DFT results

| Compound | System | Method | Remark | Energy as a hydroxyl beside two trapped electrons less that as a hydride (charge -1) [eV] |
|---|---|---|---|---|
| interstitial H in amorphous Al-Sn-Zn oxide (Al:Sn:Zn = 1:2:4) | mean over sites | hybrid DFT (HSE06) | a learned potential made the glass; not checked against measurements; some of its traps are shallow in r2SCAN, and may ionise in a larger cell | -0.76 |